Task: estimate the PBEsol+SOC result for PtPdMnO6 in No. 149 (remark: doubtful: it includes the strain energy of another functional's geometry).
Answer: energy relative to the composition-weighted average of MnPd2O6 and MnPt2O6 in their P-31m forms -4.536 meV per atom